DFT results

[r2SCAN+rVV10//rev-vdW-DF2] surface reaction Mo(NH3)(PF3)2(ads) → Mo(PF3)2(ads) + NH3(ads) on Mo/N-terminated β-Mo2N(001) (remark: the same calculation in rev-vdW-DF2 missed its lab check): activation energy from the adsorbed reactant = 0.80 eV
[RPBE//rev-vdW-DF2] the reaction Ru(acac)2(CO)2* → Ru(acac)2(CO)* + CO* on Ru(10-11), acac: acetylacetonate: activation energy from the adsorbed reactant = 0.06 eV, transition-state energy relative to the gas-phase reactant = -0.16 eV
[r2SCAN+rVV10//rev-vdW-DF2] Al(CH3)ClI* → Al(CH3)Cl* + I* step on the (101) face of Al/Cu-terminated θ-CuAl2 (remark: the same calculation in rev-vdW-DF2 missed its lab check): activation energy from the adsorbed reactant = 0.12 eV, transition-state energy relative to the gas-phase reactant = -1.69 eV
[r2SCAN+rVV10//rev-vdW-DF2] the reaction CHC(O)CHCC* → CHCCHCC* + O* on Al/Ru-terminated RuAl(110) (remark: the same calculation in rev-vdW-DF2 missed its lab check; the slab's lower magnetic state isn't used): activation energy from the adsorbed reactant = 0.82 eV
[rev-vdW-DF2] the reaction Ir(C2H4)* → Ir* + C2H4* on Ir(100) (remark: this method missed its lab check; an earlier saddle may be higher): activation energy from the adsorbed reactant = 0.69 eV
[r2SCAN+rVV10//rev-vdW-DF2] loss of the CF3C(O)CC(CF3)O ligand from adsorbed Rh(CF3C(O)CC(CF3)O)(CO)2, giving Rh(CO)2* + CF3C(O)CC(CF3)O*, on Rh(111) (remark: the same calculation in rev-vdW-DF2 missed its lab check; the saddle has no imaginary mode on a rigid slab; the barrier may be far too high, as the path may not begin at the reactant's lowest pose; the slab's lower magnetic state isn't used): activation energy from the adsorbed reactant = 0.38 eV
[rev-vdW-DF2] the reaction cyclo[CHCHCHCHCHCHCHCH]* → cyclo[CCHCHCHCHCHCHCH]* + H* on Al/Cu-terminated η2-CuAl(001) (axes b < c < a) (remark: this method missed its lab check; a much lower path may exist): activation energy from the adsorbed reactant = 1.84 eV, transition-state energy relative to the gas-phase reactant = -0.69 eV
[RPBE//rev-vdW-DF2] Co(CH3N(CH3)CH2CHN(CH3)CH3)* → Co* + CH3N(CH3)CH2CHN(CH3)CH3* on Co/Si-terminated CoSi2(110): activation energy from the adsorbed reactant = 0.04 eV
[RPBE//rev-vdW-DF2] reaction AlH3(N(CH3)3)* → AlH2(N(CH3)3)* + H* on Al-terminated Al3Ti(110) precovered with 7.1 Br per nm², slab cell with a surface area of 1.4 nm² (remark: the surface itself rearranges; an adsorbed state may be short-lived; the layer has a lower arrangement that the search missed; the layer rearranges into a higher form than its reference, and a lower one may exist; the search may have missed a lower arrangement of the layer; may include a further rebuilding of the surface): activation energy from the adsorbed reactant = 0.68 eV
[rev-vdW-DF2] reaction Al(MeCp)I2* → AlI2* + (MeCp)* on Al-terminated D023-ZrAl3(110) (remark: this method missed its lab check): activation energy from the adsorbed reactant = 0.17 eV, transition-state energy relative to the gas-phase reactant = -2.33 eV
[RPBE//rev-vdW-DF2] *Mo(CO)6 → *Mo(CO)5 + *CO on the Si-terminated (110) facet of Mo5Si3 (remark: the reactant is unbound in this method, so this means little): activation energy from the adsorbed reactant = 1.47 eV
[r2SCAN+rVV10//rev-vdW-DF2] Mo(N(CH3)2)4* → Mo(CH3NCH2)(N(CH3)2)3* + H* on O-precovered Mo(321) (10.8 O/nm²), slab cell with a surface area of 1.67 nm² (remark: the same calculation in rev-vdW-DF2 missed its lab check on clean surfaces' barriers; the layer rearranges into a higher form than its reference, and a lower one may exist): activation energy from the adsorbed reactant = 0.54 eV, transition-state energy relative to the gas-phase reactant = -2.97 eV, ΔETS relative to the clean surface (gas-phase reference for both) = 1.30 eV
[rev-vdW-DF2] dissociation of adsorbed TiI4 into adsorbed TiI3 and I on the Si-terminated C54-TiSi2(111) surface precovered with 8.8 CH3/nm², slab cell with a surface area of 1.36 nm² (remark: this method missed its lab check on clean surfaces' barriers; the surface itself rearranges; the layer rearranges into a higher form than its reference, and a lower one may exist; may include a further rebuilding of the surface): activation energy from the adsorbed reactant = 1.40 eV, transition-state energy relative to the gas-phase reactant = 0.78 eV
[r2SCAN+rVV10//rev-vdW-DF2] H loss from cyclo[C(CH3)CH2CH2CH2CH2]* to the surface, giving cyclo[C(CH3)CH2CH2CH2CH]* + H*, on Hf/N-terminated HfN(100) (remark: the same calculation in rev-vdW-DF2 missed its lab check): activation energy from the adsorbed reactant = 1.26 eV
[RPBE//rev-vdW-DF2] reaction Ta(NH3)Cp2* → Ta(NH3)(Cp)* + (Cp)* on N-terminated ε-TaN(10-11) (remark: a much lower path may exist; an earlier saddle may be higher; only an estimate, as no saddle converged): activation energy from the adsorbed reactant = 0.37 eV
[r2SCAN+rVV10//rev-vdW-DF2] reaction Ni(acac)2* → Ni(acac)* + acac* on Ni/Si-terminated NiSi(111) precovered with 7.8 Ni per nm², 1.54 nm² cell, acac: acetylacetonate (remark: the same calculation in rev-vdW-DF2 missed its lab check on clean surfaces' barriers; the surface itself rearranges; DFT didn't follow the whole path): activation energy from the adsorbed reactant = 1.24 eV, transition-state energy relative to the gas-phase reactant = -2.13 eV
[optB88-vdW//rev-vdW-DF2] dissociation of adsorbed CHOH into COH* and H* on Al-terminated NiAl(100) (remark: the same calculation in rev-vdW-DF2 missed its lab check): activation energy from the adsorbed reactant = 1.41 eV
[RPBE//rev-vdW-DF2] H elimination from adsorbed SiH3Cl to adsorbed SiH2Cl on Si-terminated PtSi(011) (lattice axes b < a < c) carrying 6.3 Cl/nm², slab cell with a surface area of 1.58 nm² (remark: the reactant is unbound in this method, so this means little): activation energy from the adsorbed reactant = 1.33 eV
[r2SCAN+rVV10//rev-vdW-DF2] reaction Si2H6* → 2 SiH3* on Si-terminated Mo3Si(110) precovered with 3.0 CO per nm², slab cell with a surface area of 1.35 nm² (remark: the same calculation in rev-vdW-DF2 missed its lab check on clean surfaces' barriers; an adsorbate has partly split): activation energy from the adsorbed reactant = 0.15 eV
[RPBE//rev-vdW-DF2] dissociation of adsorbed cyclo[CCCH2CHCCHCH2CH] into cyclo[CCCHCH2CHCCHCH]* and H* on Pt(111): activation energy from the adsorbed reactant = 1.10 eV
[r2SCAN+rVV10//rev-vdW-DF2] the reaction C2* → 2 C* on Al/Co-terminated CoAl(110) precovered with 6.6 AlCl per nm², 0.91 nm² cell (remark: the same calculation in rev-vdW-DF2 missed its lab check on clean surfaces' barriers; the slab's lower magnetic state isn't used): activation energy from the adsorbed reactant = 2.32 eV, reverse barrier referenced to the products adsorbed separately = 2.55 eV, ΔETS relative to the clean surface (gas-phase reference for both) = 1.23 eV
[r2SCAN+rVV10//rev-vdW-DF2] SiBrN(CH3)2* dissociating to N(CH3)2* + SiBr* on Mo/Si-terminated tetragonal MoSi2 (110) (remark: the same calculation in rev-vdW-DF2 missed its lab check): activation energy from the adsorbed reactant = 1.00 eV
[r2SCAN+rVV10//rev-vdW-DF2] dissociation of CH2CHCHC* into CHCHCHC* and H* on the Si-terminated HfSi(210) surface (lattice parameters b < c < a) (remark: the same calculation in rev-vdW-DF2 missed its lab check): activation energy from the adsorbed reactant = 1.04 eV
[r2SCAN+rVV10//rev-vdW-DF2] SiH3CH3* splitting into CH3* and SiH3* on the (112) facet of tetragonal WSi2, Si-terminated, with 14.5 Si per nm² preadsorbed, slab cell with a surface area of 1.24 nm² (remark: the same calculation in rev-vdW-DF2 missed its lab check on clean surfaces' barriers; the surface itself rearranges; the layer rearranges into a lower form than its reference; an adsorbed state may be short-lived; the search may have missed a lower arrangement of the layer): activation energy from the adsorbed reactant = 1.92 eV